Within HSE06 + Boltzmann transport with a constant mean free path, hexagonal platinum silicide (Pt2Si3) [P6_3/mmc, hexagonal] (r2SCAN-optimized geometry) (remark: the same calculation in r2SCAN missed its lab check) is found to have an initial slope dρ_H/dB of the ordinary Hall resistivity for B ∥ a at 295 K (negative if electron-like) of 2.34 ×10⁻¹⁰ m³/C, an ordinary Hall coefficient R0 in the low-field limit (T = 295 K, H ∥ c, negative for electrons) of 0.279 ×10⁻¹⁰ m³/C and a directionally averaged low-field Hall coefficient R0 at T = 295 K of 1.65 ×10⁻¹⁰ m³/C.
Within r2SCAN+rVV10, the reaction Mo(CO)6 → Mo(CO)5* + CO on w-CoO(0001) with a bridging OH density of 5.7 × 10¹⁴ cm⁻² (Co native oxide model) (simulation cell cross-section 1.40 nm²) is found to have an atoms-in-molecules (AIM) charge of the reacting O atom at the transition state of -1.22 e, an atoms-in-molecules (AIM) charge of the reacting Mo atom at the transition state of 1.48 e and an atoms-in-molecules (AIM) charge of the reacting C atom at the transition state of 0.83 e.
Co at the Σ7 (321)[-111] symmetric tilt grain boundary in fcc Rh (substituting for Rh, 3.7 solute atoms per nm²) was studied in PBEsol, where its m_Co, magnetic moment of the Co solute equals 1.44 μB.
Within r2SCAN with spin–orbit coupling + Boltzmann transport with a constant relaxation time, orthorhombic Ca3Au intermetallic [Pnma, orthorhombic] (crystal structure from r2SCAN, cell edges c, a, b in order of increasing length) (remark: the same calculation in r2SCAN missed its lab check on Hall coefficients for a constant mean free path; a component's sign depends on the scattering that is assumed) is found to have an initial slope dρ_H/dB of the ordinary Hall resistivity for B ∥ a at 295 K (negative if electron-like) of 2.77 ×10⁻¹⁰ m³/C, an ordinary RH (B ∥ b, B → 0, 295 K) of 5.92 ×10⁻¹⁰ m³/C, an ordinary Hall coefficient R0 in the low-field limit (T = 295 K, H ∥ c, negative for electrons) of 9.12 ×10⁻¹⁰ m³/C and a directionally averaged low-field Hall coefficient R0 at T = 295 K of 5.94 ×10⁻¹⁰ m³/C.
Within ωB97M-V//r2SCAN+rVV10, the reaction Mn(py)* + 2 Cl* → Mn vacancy + MnCl2(py)(g) (py = pyridine) at a top Mn atom (originally bonded to 5 Cl) on MnCl2(10-14) (1.58 nm² cell) (remark: not checked against measurements) is found to have an etch product desorption energy of 3.03 eV.
Within RPBE//rev-vdW-DF2, the dissociation of adsorbed N2O into adsorbed NO and N on Ru(0001) with 1.3 preadsorbed ethylbenzene molecules per nm² (1.59 nm² cell, PhEt: ethylbenzene) (remark: the clean surface's value is doubtful; the clean surface's cell may differ in width) is found to have a ΔEa,app (covered − clean), with gas-phase reference states of 0.08 eV.
The reaction PH* → P* + H* (decomposition of an adsorbed fragment; the group's H moves to a surface Si atom that is two bonds from its site) bridging the two atoms of one dimer (Si and Si) on otherwise clean Si0.5Ge0.5(001)-2×1, strained to the lattice of Si (−2.0%) (2.36 nm² cell) was studied in r2SCAN+rVV10 (remark: not checked against measurements; one random arrangement of the alloy; the path was followed in a higher electronic state), where its reaction energy, E(products) − E(reactants) equals -0.09 eV.
Within r2SCAN + T-matrix and Boltzmann transport, Fe on In's site in ZnInGaO4 [R3m] (ordered model, neutral, 5 unpaired electrons, 1e20 defects/cm³) (remark: this method missed its lab check; leaves out scattering by the defect's spin or reorientation; the real, disordered material conducts heat much less well) is found to have an average rate of phonon scattering by defects at 0.5 THz from bond-stiffness changes alone of 0.0028 ns⁻¹, an average rate of phonon scattering by defects at 1 THz from bond-stiffness changes alone of 0.045 ns⁻¹, an average rate of phonon scattering by defects at 1.5 THz from bond-stiffness changes alone of 0.23 ns⁻¹, an average rate of phonon scattering by defects at 2 THz from bond-stiffness changes alone of 0.71 ns⁻¹, an average rate of phonon scattering by defects at 3 THz from bond-stiffness changes alone of 17 ns⁻¹ and an average rate of phonon scattering by defects at 4 THz from bond-stiffness changes alone of 30 ns⁻¹.
the Ni–Tc pair (neutral atoms, isolated) (lowest of the calculated electronic states) was studied in scalar-relativistic r2SCAN, where its highest occupied molecular orbital (HOMO) energy at r = 0.7 Å equals -4.25 eV, its highest occupied molecular orbital (HOMO) energy at r = 0.8 Å equals -4.47 eV, its highest occupied molecular orbital (HOMO) energy at r = 0.9 Å equals -4.54 eV, its highest occupied molecular orbital (HOMO) energy at r = 1 Å equals -4.54 eV, its highest occupied molecular orbital (HOMO) energy at r = 1.1 Å equals -3.68 eV and its highest occupied molecular orbital (HOMO) energy at r = 1.2 Å equals -3.65 eV.
CHF3 on bare beta-Si3N4(0001) (non-dissociative adsorption, θ = 0.67 nm⁻²) was studied in HSE06-D3//r2SCAN+rVV10 (remark: not checked against measurements; the surface is metastable, as it has a lower form; at best metastable, as a reacted form is lower in r2SCAN+rVV10), where its adsorption energy (negative if bound) equals -0.77 eV.
Within ωB97M-V//ωB97X-D3(BJ), the unimolecular decomposition SnCl3(OH)⁻ → Cl⁻ + SnCl2(OH) in vacuum (remark: not checked against measurements) is found to have a dissociation energy (T = 0 K) of 2.27 eV.
Within r2SCAN+rVV10, N-doped Pca2₁ HfO2 with N substituting on 3.12% of the anion sublattice and compensating O vacancies on 1.56% of O sites ((111)-oriented film, -2% biaxial strain, Hf32O61N2 supercell) (remark: not checked against measurements) is found to have an a lattice parameter of 5.190 Å, a cell parameter b of 4.984 Å and a unit-cell parameter c of 5.033 Å.
the B⁺ + F + 2e⁻ channel of gas-phase BF electron ionization was studied in B2GP-PLYP-D3(BJ)//ωB97X-D3(BJ) (remark: not checked against measurements), where its thermodynamic threshold energy at 0 K equals 16.18 eV.
A Ga atom (bonded to 4 O; 3.08 Å from the defect) at interstitial H (charge -1; as a hydroxyl; nearest metals Ga at 2.4 Å, In at 2.6 Å, Zn at 2.9 Å, Ga at 3.1 Å and Ga at 3.3 Å) in non-crystalline In–Ga–Zn oxide with [In]:[Ga]:[Zn] = 1:1:2 was studied in HSE06 on r2SCAN geometries (remark: such values missed their lab check; a learned potential made the glass; metals trap two of the electrons, and in HSE06 such forms are almost never as stable as charge +1; includes a lasting rearrangement of the glass), where its ⁷¹Ga quadrupolar coupling constant C_Q equals -12.0 MHz.
Within LAK ΔSCF on r2SCAN geometries, an In atom (with a share of the trapped electrons; neighbours O at 2.05, 2.14, 2.18 and 2.20 Å; nearest metal In at 2.78 Å; 4.86 Å from the defect) at interstitial H (charge -1; as a hydroxyl; nearest metals Ga at 2.4 Å, In at 2.5 Å, Ga at 2.6 Å, In at 2.6 Å and In at 2.7 Å) in a-InGaO (In:Ga = 2:1) (remark: not checked against measurements; a learned potential made the glass; metals trap two of the electrons, and in HSE06 such forms are almost never as stable as charge +1; without the cell's charged background, about 0.2 eV higher per unit of positive charge) is found to have an In 3d BE shift vs. mean In BE of the defect-free film of -0.63 eV.
the PtSi(011) slab with one Cl atom substituted at the Pt site 4.0 Å below its Si-terminated surface (c > a > b cell setting, Cl does not stay on the site when relaxed) was studied in RPBE on rescaled rev-vdW-DF2 geometries (remark: the same calculation in rev-vdW-DF2 missed its lab check on pure metals; metastable, as a structure with a displaced host atom lies lower), where its Cl-for-Pt substitutional energy with μ(Cl) = E(HCl, gas) − ½E(H2, gas) and μ(Pt) = E(solid Pt) per atom equals 4.92 eV.
SF6 on clean GaN(10-10) (coverage 1.01 per nm², reacted: split into SF3 (on N), F (on N) and 2 × F (on Ga), 3 S-F bonds opened) was studied in HSE06-D3//r2SCAN+rVV10 (remark: not checked against measurements; other products may be lower), where its reaction energy for chemisorption from the gas, with reaction at the surface (negative = exothermic) equals -2.40 eV.
Substitutional Ge on the Si site at the (4,2) single Shockley stacking fault on the (0001) plane in hexagonal silicon carbide [P6_3mc, hexagonal] (6H polytype, Zhdanov symbol read towards the Si-terminated face, charge state q = 0) was studied in HSE06 on r2SCAN geometries (remark: not checked against measurements), where its E_seg at the site nearest the fault plane, negative for binding equals 0.020 eV and its segregation energy at the lowest-energy site near the fault (negative = bound) equals 0.000 eV.
SiH3(NMe2) adsorbed on bare monoclinic ZrO2(-111) (coverage 0.75 per nm², intact) was studied in r2SCAN+rVV10, where its net atoms-in-molecules (Bader) charge on the adsorbate equals 0.20 e and its vacuum energy level shift on adsorption equals -0.13 eV.
Within PBEsol on HSE06 geometries, a C dangling bond (backed by three Si) (charge -1; 0.7 Å into the 4H-SiC from the interface; nearest its centre are C at 0.0 Å, Si at 1.8 Å and Si at 1.8 Å) in a stack of nitrided SiO2/4H-SiC(11-20) (remark: atoms' shifts narrowly missed their lab check; one small model of the interface) is found to have a defect-induced C 1s XPS binding energy shift in the initial-state approximation for the one atom of the higher-valued of 2 types located 3.0 Å from the center of the defect of -0.55 eV, an average initial-state C 1s BE shift due to the defect for 3 atoms 3.1 Å from its center of -0.60 eV, an initial-state contribution to the defect-induced N 1s binding-energy shift of an atom 3.1 Å from the defect's center of -0.56 eV, an initial-state contribution to the defect-induced Si 2p binding-energy shift of an atom 3.2 Å from the defect's center of -0.52 eV, an initial-state contribution to the defect-induced O 1s binding-energy shift of an atom 3.4 Å from the defect's center of -0.56 eV and an initial-state contribution to the defect-induced Si 2p binding-energy shift of an atom 3.5 Å from the defect's center of -0.48 eV.
P42/nmc tetragonal HfO2, La on 6.25% of cation sites, compensating O vacancies on 1.56% of O sites (epitaxial constraint: polar phase (111), biaxial strain +2%, orientation of lowest energy for this phase, 1 SQS, Hf30La2O63) was studied in LDA (remark: not checked against measurements; the tetragonal cell is distorted, and is tetragonal only on average), where its direction-averaged optical permittivity equals 5.10.
Within r2SCAN on r2SCAN+rVV10 geometries, a C atom (bonded to 3 H and C; one of 3 alike) of intact adsorbed tBuCOOH on Mo(110), with half a layer of O in threefold hollows (2×1) (coverage 0.89 per nm²) is found to have a ground-state QTAIM charge of C of 0.00 e and an initial-state ΔBE(C 1s) range across like atoms (max − min) of 0.32 eV.
Within DD-PBE0, N on O's site in amorphous In-Zn oxide (In:Zn = 1:5) (at an O site originally bonded to Zn at 1.96 Å, Zn at 1.99 Å, Zn at 2.01 Å, Zn at 2.09 Å) (remark: a learned potential made the glass; not checked against measurements, and a related check on crystals missed; a single hole may be bound too weakly; one site in one model) is found to have an effective two-electron correlation energy (U_eff) of -0.35 eV.
Within r2SCAN + harmonic transition-state theory, a regular Hf-O bond near the interface of HfO2/nitrided SiO2 on Si(001) (1.1 Å into the amorphous SiO2 from interface 2, the first interface of SiO2 with HfO2, total charge 0, reaction: Hf-O + H2 → Hf-H + H-O) (remark: one path at one site in one model; the bonds that change differ from those named; an end point may not be fully relaxed; only H's modes are counted, with one too many at the saddle; no tunnelling; not checked against measurements) is found to have a deuterium kinetic isotope effect (kH/kD) on the forward rate constant at 125 °C of 0.5, a deuterium kinetic isotope effect (kH/kD) on the forward rate constant at 400 °C of 0.9, a kr,H/kr,D at 125 °C of 1.4 and a kr,H/kr,D at 400 °C of 1.2.